Simulation summary

amorphous gallium zinc oxide with an atomic Ga:Zn ratio of 1:1, H atom (of a hydroxyl; nearest O at 0.968 and 2.36 Å; its O has Ga at 1.83 Å (which has 4 O), Ga at 2.04 Å (5 O)) at an O vacancy holding two H (charge +2; as one H on metal and a hydroxyl; the missing O was bonded to 2 Ga and 1 Zn; nearest metals Ga at 1.7 Å, Ga at 1.9 Å, Zn at 2.3 Å, Zn at 2.7 Å and Ga at 3.4 Å) | LAK on r2SCAN geometries (remark: such values missed their lab check, which had only other elements; a learned potential made the glass) | ²H quadrupole coupling constant C_Q: 0.290 MHz | EFG tensor asymmetry: 0.09
amorphous InGaZnO4 with 6.9 OH per nm², band of the antisymmetric deformation of CH3 bonded to Al (2 modes per cell) at the reacting site before the step O-AlMe(OiPr)* + H2O → O-Al(OH)(OiPr)* + CH4 (earlier: AlMe2(OiPr) monomer binds at O-H and loses Me as CH4), 1.2 nm² cell | rev-vdW-DF2 (remark: not checked against measurements; one small patch, and a learned potential made the glass) | IR intensity per cell from the dynamic dipole normal to the surface: 0.0 km/mol
ligand-exchange pathway from SnHCl + BH₃ to SnH₂ + BH₂Cl in the gas phase | PW6B95-D3(BJ)//ωB97X-D3(BJ) (remark: not checked against measurements) | enthalpy change from reactants to products at 298 K: 37.8 kJ/mol
MoO(OH)Cl₂(a) → MoO₂Cl₂(a) + H(a) on the Si-terminated (110) face of Mo₅Si₃ | harmonic transition-state theory on RPBE//rev-vdW-DF2 | log10 of the reverse rate constant in s⁻¹ at 300 °C, per site at unit coverages: 6.0